Calculated properties

r2SCAN gives BePSb3Sn2Zn in P1, #1 a calculated density of 5.362 g cm⁻³, an average nearest-neighbor distance of 2.418 angstrom, a lattice constant a of 6.020 angstrom, a lattice parameter b of 6.028 angstrom, a unit cell dimension c of 7.367 angstrom and an average nearest-neighbor distance at the 4-coordinate Sn site of 2.758 angstrom.

r2SCAN predicts that Cd6S5Te in P3m1, #156 has a calculated density of 4.953 g cm⁻³, an average nearest-neighbor distance of 2.569 angstrom, a lattice constant a of 4.240 angstrom, a unit cell dimension c of 20.72 angstrom and an average nearest-neighbor distance at the 4-coordinate Cd site of 2.598 angstrom.

r2SCAN gives Al8N5P3 in P3m1, #156 a calculated density of 2.876 g cm⁻³, an average nearest-neighbor distance of 2.000 angstrom, a lattice constant a of 3.379 angstrom, a unit cell dimension c of 22.13 angstrom and an average distance from the Al site to its first coordination shell of 2.058 angstrom.

r2SCAN predicts that LiNaSbTl in R3m, #160 has a calculated density of 5.063 g cm⁻³, an average nearest-neighbor distance of 2.980 angstrom, a lattice constant a of 4.692 angstrom and an average nearest-neighbor distance at the 11-coordinate Na site of 3.514 angstrom.

r2SCAN predicts that Ca2H8PdPt in C2/m, #12 has a calculated density of 5.003 g cm⁻³, an average nearest-neighbor distance of 1.784 angstrom, a lattice constant a of 7.900 angstrom, a lattice parameter b of 4.839 angstrom, a unit cell dimension c of 7.767 angstrom and an angle between the a and c axes of the conventional cell of 119.4 degrees.

r²SCAN+D3(BJ) gives SnSSe in P3m1 a calculated density of 5.166 g cm⁻³, an average nearest-neighbor distance of 2.636 angstrom, a lattice constant a of 3.742 angstrom, a unit cell dimension c of 18.27 angstrom and an average nearest-neighbor distance at the 6-coordinate Sn site of 2.641 angstrom.

rVV10 predicts that In2SSc2Se5 in Cm, #8 has a calculated density of 4.614 g cm⁻³, an average nearest-neighbor distance of 2.617 angstrom, a lattice constant a of 20.43 angstrom, a lattice parameter b of 4.021 angstrom, a unit cell dimension c of 6.955 angstrom and an angle between the a and c axes of the conventional cell of 109.8 degrees.

Experimentally, AgAlS2 (chalcopyrite, I-42d) has a density of 3.94 g/cm³. HSE06 gives AgAlS2 in P4_2/m, #84 a calculated density of 2.675 g cm⁻³, an average nearest-neighbor distance of 2.301 angstrom, a lattice constant a of 6.467 angstrom, a unit cell dimension c of 5.907 angstrom and an average nearest-neighbor distance at the 3-coordinate S site of 2.311 angstrom.